According to DD-PBE0 on HSE06 geometries, the Ga_Zr-Al_Zr associate in baddeleyite (zirconia) (charge -1, spin 1/2, about C1 symmetry, nucleus: Zr with 7 O at 2.03 to 2.29 Å, 2.23 Å from the atom with the most spin) (remark: this charge is never the stable one; the isotropic part is numerically unsure by about 3 MHz; the isotropic part lacks core polarization) has an isotropic ⁹¹Zr HFCC of 7.11 MHz.